DFT results

* Cu2O(100) with a bridging OH density of 5.6 nm⁻², as a model of the native oxide on Cu, WF6 adsorbed, 1.43 nm² cell: r2SCAN+rVV10 closest approach of the molecule's W to any surface O atom 2.22 Å, closest approach of the molecule's F to any surface H atom 2.04 Å, percentage elongation of the most stretched W-F bond of the adsorbate 3 %, net Bader charge of the adsorbed molecule -0.35 e